## cubic Laves phase Ni$_{2}$Zr, Hf-for-Zr substitution ($\mathrm{Hf_{Zr}}$), 1 in 8
GGA-PBE results
substitution energy: -0.17 eV

## As$_{2}$CaHf (No. 166), W-for-Hf substitution ($\mathrm{W_{Hf}}$), under -0.5% of biaxial strain in the (0001) plane ({111} on the underlying cubic axes), 1 in 7
GGA-PBEsol results
substitution energy: 3.51 eV

## η-OPd$_{2}$Zr$_{4}$, C-for-O substitution ($\mathrm{C_{O}}$), 1 in 4
SevenNet-l3i5 (machine-learned potential) results
substitution energy: 3.85 eV

## 211 MAX phase AlCV$_{2}$, Hg-for-Al substitution ($\mathrm{Hg_{Al}}$), 1 in 8
SCAN results
remark: doubtful: it includes the strain energy of another functional's geometry
substitution energy: 1.04 eV

## ordered In0.5Ga0.25Al0.25P (P3m1), Hg at the Al position, substitution level 1/4
PET-OMat-S+D3(BJ) (machine-learned potential) results
substitution energy: 1.86 eV

## moncheite (PtTe$_{2}$), Bi-for-Te substitution ($\mathrm{Bi_{Te}}$), 1 in 18
rSCAN results
remark: doubtful: it includes the strain energy of another functional's geometry
substitution energy: 0.00 eV

## vacancy-ordered double perovskite Cl$_{6}$Cs$_{2}$Sn (No. 225), Sr-for-Cs substitution ($\mathrm{Sr_{Cs}}$), 1 in 8
GGA-PBE results
substitution energy: -0.66 eV

## Si$_{7}$Sn (No. 215), Ga-for-Sn substitution ($\mathrm{Ga_{Sn}}$), 1 in 4
MACE-MPA-0 (machine-learned potential) results
substitution energy: -0.39 eV

## C49 Si$_{2}$Zr, Ga-for-Si substitution ($\mathrm{Ga_{Si}}$) (next to 4 Si and 4 Zr), under +1.2% of biaxial strain in the (001) plane, 1 in 20
LDA results
remark: doubtful: it includes the strain energy of another functional's geometry
substitution energy: -0.08 eV

## AlCu$_{2}$GaS$_{4}$ (No. 82), Hg-for-Al substitution ($\mathrm{Hg_{Al}}$), 1 in 4
PET-OMat-S+D3(BJ) (machine-learned potential) results
substitution energy: 2.65 eV

## Ru5Rh2 (C2/m), Au substituting for Rh, 1 in 10
r²SCAN results
substitution energy: 0.74 eV

## Sr4As2O (I4/mmm), Ba substituting for Sr (10-fold site), 1 in 20
MACE-MPA-0 (machine-learned potential) results
substitution energy: -0.01 eV

## PtSeTe (No. 8), S-for-Se substitution ($\mathrm{S_{Se}}$) (site 2 of 3), 1 in 9
rev-vdW-DF2 results
remark: doubtful: it includes the strain energy of another functional's geometry
substitution energy: -0.07 eV

## AlTi (No. 12), Nb-for-Ti substitution ($\mathrm{Nb_{Ti}}$), 1 in 18
GGA-PBEsol results
substitution energy: 0.37 eV

## zinc-blende GaN (F-43m), Pb substituting for Ga, 1 in 27
MACE-MPA-0+D3(BJ) (machine-learned potential) results
substitution energy: 3.72 eV

## AlGa$_{5}$N$_{6}$ (No. 146), C-for-N substitution ($\mathrm{C_{N}}$) (site 2 of 4), 1 in 24
SevenNet-l3i5 (machine-learned potential) results
substitution energy: 2.65 eV

## SSeZn$_{2}$ (No. 115), Br-for-S substitution ($\mathrm{Br_{S}}$), 1 in 8
GGA-PBE results
remark: doubtful
substitution energy: 1.52 eV

## HgIn (R-3m), Sn substituting for In, under +2.4% of biaxial strain in the (0001) plane, 1 in 16
r²SCAN+D3(BJ) results
substitution energy: 0.29 eV

## Ge$_{3}$Si$_{5}$ (No. 1), Bi-for-Ge substitution ($\mathrm{Bi_{Ge}}$) (site 1 of 3), 1 in 12
PET-OMAD-S (machine-learned potential) results
substitution energy: 1.38 eV

## BN, Ge-for-B substitution ($\mathrm{Ge_{B}}$) in a sheet, 1 in 16
MACE-MPA-0 (machine-learned potential) results
substitution energy: 4.07 eV

## HfS$_{3}$SeZr (No. 156), As-for-Se substitution ($\mathrm{As_{Se}}$), 1 in 4
PBE+D3(BJ) results
substitution energy: 2.06 eV

## Ag$_{4}$AsSbSr (No. 160), Te-for-As substitution ($\mathrm{Te_{As}}$), 1 in 4
LDA results
remark: doubtful: it includes the strain energy of another functional's geometry
substitution energy: 0.04 eV

## SnSiC2 (I-42d), Ga substituting for Sn, 1 in 8
PET-MAD-S 1.6 (machine-learned potential) results
substitution energy: -0.43 eV

## α-AlNaO$_{2}$, Ge-for-Al substitution ($\mathrm{Ge_{Al}}$), 1 in 16
GGA-PBEsol results
substitution energy: 5.75 eV

## Sn4Ge2SeTe5 (P3m1), In substituting for Sn (site 1 of 4), 1 in 12
GGA-PBE results
substitution energy: 0.18 eV

## Cd$_{4}$Te$_{5}$Zn (No. 8), As-for-Te substitution ($\mathrm{As_{Te}}$) (site 5 of 5), 1 in 15
GGA-PBEsol results
substitution energy: 1.26 eV

## alpha-N$_{4}$Si$_{3}$, Al-for-Si substitution ($\mathrm{Al_{Si}}$) (site 1 of 2), 1 in 12
GGA-PBE results
substitution energy: 1.55 eV

## CSi$_{3}$ (No. 6), In-for-Si substitution ($\mathrm{In_{Si}}$) (site 9 of 9), 1 in 18
optB86b-vdW results
remark: doubtful: it includes the strain energy of another functional's geometry
substitution energy: 0.50 eV

## AgAl$_{2}$Co (No. 123), Sn-for-Al substitution ($\mathrm{Sn_{Al}}$), 1 in 16
GGA-PBEsol results
substitution energy: 1.31 eV

## Ga$_{2}$Ta$_{3}$ (No. 127), Al-for-Ga substitution ($\mathrm{Al_{Ga}}$), 1 in 12
PET-OMat-S (machine-learned potential) results
substitution energy: 0.12 eV

## HfO$_{8}$TiW$_{2}$ (No. 65), N-for-O substitution ($\mathrm{N_{O}}$) (next to 1 Hf and 2 W), 1 in 16
GGA-PBEsol results
substitution energy: 2.96 eV

## beta-GaSe, Ge-for-Ga substitution ($\mathrm{Ge_{Ga}}$), under -0.8% of biaxial strain in the (0001) plane, 1 in 16
PBE+D3(BJ) results
substitution energy: 1.55 eV